Task: estimate the r2SCAN result for Al3C3Y2Zr4 (C2/c, monoclinic).
Answer: energy of formation -0.72 eV/atom

Q: What does r2SCAN give for CeN2SbU (I4mm, tetragonal)?
A: The energy of formation is -1.55 eV/atom.

Task: estimate the r2SCAN result for Au7Ga3 (P6_3mc, hexagonal).
Answer: energy of formation -0.11 eV/atom

Q: What does r2SCAN give for Cu2La2Pt (C2/m, monoclinic)?
A: The energy of formation is -0.57 eV/atom.